Calculated properties

## AlN (aluminum nitride), boron-for-aluminum substitution (B_Al), charge-neutral
r2SCAN results
B displacement from the ideal lattice site: 0.04 Å

## InP (indium phosphide), boron-for-phosphorus substitution (B_P), q = -2
r2SCAN results
B displacement from the ideal lattice site: 0.00 Å

## Si (silicon), substitutional boron impurity (B_Si), q = -1
r2SCAN results
B displacement from the ideal lattice site: 0.00 Å